Calculated properties

Within DD-PBE0 on HSE06 geometries, Cu substituting for Ti (Cu$_{Ti}$) in rutile titanium dioxide (space group P4$_{2}$/mnm) (charge 0, spin 3/2, about C1 symmetry, nucleus: Ti with 6 O at 1.88 to 2.10 Å, 3.49 Å from the atom with the most spin) (remark: a lower, rearranged state exists) is found to have an integrated spin magnetization in the atom's Voronoi volume of 0.001 electrons.
Within PBE0-D3(BJ), the gas-phase reaction TaCl4(OtBu) → TaCl4 + OtBu is found to have a Ta-O internuclear distance to the outgoing ligand in the undissociated reactant of 1.794 Å, a total Mayer-Wiberg bond order to the leaving ligand of 1.28, a relaxed stretching force constant of the bond being broken of 541 N/m, a Bader charge of the leaving ligand in the reactant of -0.41 e and an electronic dissociation energy with fragments kept at their geometries in the reactant of 519 kJ/mol.
a short-circuited capacitor of tetragonal P4mm KNbO$_{3}$(001) with TiN(001) electrodes (17 cation planes thick, ending in KO, rock-salt TiN strained to fit the film, abrupt single-domain model, polarity named as it started) was studied in r2SCAN+rVV10 (remark: not checked against measurements; the electrode is strained by up to 6.0%; the film lost most of its polarization as it relaxed; carriers spilled into the film in r2SCAN+rVV10, so barriers and fields reflect a pinned band edge, not the interface; rough, as the potential in the film isn't linear), where its electric displacement at the centre of the film equals 8.6 μC cm⁻².
aqueous Si-O scission with H$_{2}$PO$_{4}$⁻ as the etching species (SiF$_{3}$-OSi(OH)$_{3}$ cluster for SiO$_{2}$) (3 further explicit waters, etchant at 1 mol/L, associative path) was studied in PBE0-D3(BJ)/SMD//B3LYP-D4 (remark: this method missed its lab check), where its Gibbs free energy of the reactant complex relative to the separated reactants at 25 °C equals -10.5 kJ/mol, its ΔG of the first intermediate (adduct) vs. separated reactants at 25 °C equals -28.6 kJ/mol, its ΔG(separated reactants → transition state 2) for forming the Si–O bond at 25 °C equals -0.6 kJ/mol, its ΔG(separated reactants → adduct Int2) at 25 °C equals -10.3 kJ/mol, its ΔG(separated reactants → adduct IM3) at 25 °C equals -5.0 kJ/mol and its fourth transition-state free energy with respect to infinitely separated reactants (hydrogen transfer, 25 °C) equals 7.8 kJ/mol.
Tricarbonyl(trimethylenemethane)ruthenium adsorbed on a full inhibitor layer of acetic acid (bound by AcOH + OH* → C2H3O2* + H2O; 3.4 per nm²) on amorphous SiO$_{2}$ surface bearing 4.1 OH groups per nm² (1.45 nm² cell) was studied in ωB97M-V//r2SCAN+rVV10 (remark: not checked against measurements; one patch of a glass that a learned potential made; the slab has a lower form), where its molecular E$_{ads}$, negative for exothermic adsorption equals -0.66 eV.
Within r2SCAN-D4//ωB97X-D3(BJ), the gas-phase ion-pair formation e⁻ + nBuOH → CH3CH2CH2CH2O⁺ (rearranged) + H⁻ + e⁻ (parent molecule: 1-butanol) (remark: not checked against measurements) is found to have a 0 K thermochemical threshold energy of 9.62 eV.
gaseous SnCl3(OPh) (name: trichloro(phenoxo)tin) was studied in r2SCAN-D4//ωB97X-D3(BJ) (remark: not checked against measurements), where its ionization energy without geometry relaxation equals 8.70 eV, its adiabatic ionization energy (AIE) equals 8.05 eV, its electron affinity at the fixed neutral geometry equals 1.23 eV, its adiabatic electron affinity equals 2.61 eV and its anion VDE equals 3.55 eV.
The reaction SiH3* + H* → SiH2* + H2(g) (elimination from an adsorbed fragment; the group's H leaves with the other site's H) at two bonded surface atoms (Ge-SiH3 and Ge-H) on otherwise hydrogen-covered silicon (110) surface (1.25 nm² cell) was studied in HSE06-D3(BJ)//r2SCAN+rVV10 with a CCSD(T) cluster correction (remark: not checked against measurements; may be too high, as the path was followed without spin), where its forward activation energy equals 2.58 eV.